Computed values

HSE06 predicts that SrPdP (P63/mmc) has an average volume per atom of 22.0 Å³/atom.